DFT results

Task: estimate the r²SCAN result for KVO2F (space group Pmm2).
Answer: highest magnetic moment on any atom 0.65 μB, J$_{s}$ 0.00 T and min(E$_{non}$-FM) − E$_{FM}$ -25 meV per magnetic atom

Task: estimate the r²SCAN result for the zirconium nickel arsenide ZrNiAs (space group P-62m).
Answer: bulk elastic modulus 160 GPa

When Rb2S3 (Cmc21) is measured, the density is 2.68 g/cm³.
Q: What does PBE give for the rubidium sulfide Rb$_{2}$S$_{3}$ (space group Cmc2$_{1}$)?
A: The ρ$_{calc}$ is 2.76 g/cm^3, the E$_{hull}$ (compound itself excluded from the hull) is -15 meV per atom and the atomization energy per atom is 2.94 eV atom⁻¹.

Task: estimate the DD-r2SCANH with spin-orbit coupling result for the potassium lanthanum telluride KLaTe$_{2}$ (space group R-3m).
Answer: theoretical bandgap 2.45 eV

Task: estimate the r²SCAN result for Lu7Pt10 (space group Cmce) (no spin).
Answer: ΔH$_{f}$ -1.28 eV atom⁻¹

Task: estimate the r²SCAN result for Li$_{2}$CN$_{2}$ (space group P4$_{2}$/mnm).
Answer: ΔH$_{f}$ -0.73 eV atom⁻¹

Task: estimate the r²SCAN result for CaNb2O4 (space group Pmc21).
Answer: magnetization M 0.00 Bohr magnetons per atom

Q: What does r²SCAN give for the potassium titanium telluride K$_{6}$TiTe$_{4}$ (space group P4$_{2}$/nmc) (remark: the magnetic order is undecided)?
A: The magnetization M is 0.18 Bohr magnetons per atom.